Computed values

We ran r²SCAN on KHClF (space group Ima2) and found that its effective electron mass in the a direction is 0.50 m0, its effective mass of electrons along the crystallographic b axis is 0.50 m0 and its m<sub>e</sub>* along c is 0.51 m0.
When Hf<sub>3</sub>ZrCN<sub>3</sub> (space group Pm-3m) is calculated with r²SCAN, the unscreened Drude ħω_p is 7.42 eV, the energy of the lowest plasmon mode is 2.83 eV, the above-plasmon transparency window width is 0.00 eV, the localized surface plasmon resonance quality factor −ε<sub>1</sub>/ε<sub>2</sub> at 633 nm is 3.5, the solar absorptance α<sub>s</sub> (opaque) is 21 % and the light transmittance τ<sub>v</sub> of a 10 nm layer is 69 %.
We ran r2SCAN+rVV10 on Y<sub>6</sub>Ge<sub>2</sub>Te<sub>3</sub>S (space group C2/m) and found that its color coordinate L* is 64, its color coordinate a* is 3, its colour coordinate b* is 3 and its CIELAB chroma C* is 5.
When CaTa<sub>2</sub>N<sub>4</sub> (space group Cmcm) is calculated with r²SCAN, the average Bader charge of Ca is 1.49 e, the average Bader charge of Ta is 2.60 e and the average Bader charge of N is -1.67 e.
When TiFe<sub>6</sub>Si<sub>5</sub> (space group Immm) is calculated with r²SCAN, the Ti-3d N(E<sub>F</sub>) per eV per Ti atom is 0.006, the Fe-3d N(E<sub>F</sub>) per eV per Fe atom is 0.075 and the Si-3p N(E<sub>F</sub>) per eV per Si atom is 0.003.
When PrCo2In (space group #51) is calculated with r²SCAN, the ⟨V<sub>Bader</sub>⟩(Pr) is 21.9 Å3, the ⟨V<sub>Bader</sub>⟩(Co) is 14.7 Å3 and the ⟨V<sub>Bader</sub>⟩(In) is 27.4 Å3.
When RbFeS<sub>2</sub> (space group C2/c) is calculated with r2SCAN+rVV10, the elastic stiffness constant C<sub>44</sub> is 3.2 GPa, the elastic stiffness constant C<sub>55</sub> is 19.6 GPa, the elastic stiffness constant C<sub>66</sub> is 11.3 GPa, the elastic stiffness constant C<sub>15</sub> is -8.3 GPa, the elastic stiffness constant C<sub>25</sub> is -0.5 GPa and the elastic stiffness constant C<sub>35</sub> is -6.2 GPa.
We ran r2SCAN+U+rVV10 shifted to the HSE06 gap on MnTa2F12 (space group P-1) and found that its direct absorption edge (α = 1 μm⁻¹) is 5.53 eV, its calculated blueshift of the absorption onset from the bandgap is 0.06 eV, its direct absorption edge (α = 10 μm⁻¹) is 5.70 eV, its direct absorption coefficient at 589 nm is 0.00 per μm and its ideal solar cell efficiency for a 0.5 μm thick absorber with direct absorption only is 0.0 %.